Computed values

Within r²SCAN, Tl2GeO3 (100) in Cmc2_1 is found to have a surface energy σ of 0.07 J/m².
intermetallic Li3PdCu3 in P6_3/m was studied in r²SCAN, where its cell volume per atom equals 12.6 Å³ per atom.
Within r2SCAN+rVV10, Ag2ZnSnS4 in I-42m is found to have a γ_(001) for the most stable termination of 0.508 J/m².
Within r²SCAN, intermetallic PrCu3Ga2 (001) in Cmmm is found to have a molecular NH3 adsorption energy (DFT, r2SCAN) of -0.83 eV.
intermetallic La3RhIr in C2/m was studied in r²SCAN, where its formation enthalpy equals -0.71 eV/atom.
Within r2SCAN+rVV10, the (110) surface of Ag2BeSnS4 in I-4 is found to have a surface energy σ of 0.79 J/m².
the lithium palladium silicide LiPd3Si2 in Imm2 was studied in r²SCAN, where its magnetic moment per atom equals 0.00 μB/atom.
Within r2SCAN+U+rVV10, CuC4H4O4·H2O in Pmn2_1 is found to have a barrier height for layer gliding of 14.99 meV Å⁻² and an interlayer slip barrier (harder-to-shear interface if there are two) of 14.99 meV Å⁻².
La2(CN2)3 (100) in C2/m was studied in r2SCAN+rVV10, where its surface energy σ equals 0.57 J/m².
Within r²SCAN, intermetallic NiCu2 (01-11) in P-3m1 is found to have a surface energy σ of 1.79 J/m².
Within r²SCAN, YNiBiO in P4/nmm is found to have a bulk modulus B0 of 78 GPa.
Within r2SCAN+rVV10, the scandium zirconium nitride Sc4ZrN4 in I4/m is found to have a bulk modulus B0 of 180 GPa.
Interstitial O in LuTaO4 in P2/c was studied in r2SCAN, against HSE06's band edges, where its donor ionization energy ΔED from the conduction band edge equals 4.77 eV, its acceptor ionisation energy (EA − EV) equals 2.59 eV and its depth of the deepest CTL from the closest band edge equals 2.59 eV.
Within RPA, on RPBE's structures, the (001) surface of HfCuGeAs in P4/nmm (sites: 1) is found to have a H adsorption energy (RPA) of -0.42 eV.
Within r²SCAN, a dilute Ca solute in Zr6C5 in C2/m is found to have an enthalpy of solution of Ca of 2.32 eV, a calcium solution energy E_sol at saturation of 2.32 eV and a relaxation volume of the Ca solute of 5.4 Å³.
Heusler Pd2MnGe in Fm-3m was studied in r²SCAN, where its maximum atomic magnetic moment μ_max equals 4.11 μB, its μ_0M_s equals 0.85 T, its abs((N_↑ − N_↓)/(N_↑ + N_↓)) at EF equals 6 % and its energy of the lowest non-ferromagnetic order relative to the ferromagnetic state equals 32 meV per magnetic atom. Experimentally, it has a saturation moment per atom of 0.8 μB (L21, spontaneous magnetisation at 4.2 or 5 K).